| crystal | case | theory | remark | oxygen binding energy (positive when bound, relative to the free atom) for a charge-conserving reaction at q = +1 [eV] | oxygen binding energy referenced to the free atom (Fermi energy at the GaAs valence-band maximum, positive if favourable) [eV] | O binding energy relative to the gas-phase atom (positive when bound, E_F midway between the VBM and CBM of GaAs) [eV] |
|---|---|---|---|---|---|---|
| V_As–O complex near the interface of Al2O3 with Ga-terminated GaAs(001) | 1.7 Å below interface 1 on the GaAs side, top Al2O3/cation-terminated GaAs(001) interface | r2SCAN | one site in one model; the defect moves or rebonds away from this site; includes a wider rearrangement of the stack; a lower state of another sort isn't counted; not checked against measurements | 6.02 | 6.02 | 6.02 |